PET-MAD-S 1.6+D3(BJ) (machine-learned potential) gives ordered AlP0.2As0.6Sb0.2 (space group R3m) a bulk modulus B of 68 GPa.

SevenNet-l3i5 (machine-learned potential) gives MoTaN2 (space group P-3m1) a bulk modulus B of 237 GPa.

PBE+D3(BJ) predicts that TlLuAsCl (space group R3m) has a bulk modulus B of 24 GPa.

SevenNet-l3i5 (machine-learned potential) gives Al4GeO8 (space group C2/m) a bulk modulus B of 169 GPa.

DFT-PBE gives VNbO5 (space group Pmn2_1) a bulk modulus B of 97 GPa.

DFT-PBEsol gives CuCo (space group P-6m2) a bulk modulus B of 203 GPa.

PET-OMat-S (machine-learned potential) gives ordered CaSn0.5Ge0.5 (space group Amm2) a bulk modulus B of 40 GPa.

PET-OMAD-S (machine-learned potential) predicts that Sn2Cu2AgAuPd2 (space group Pm) has a bulk modulus B of 116 GPa.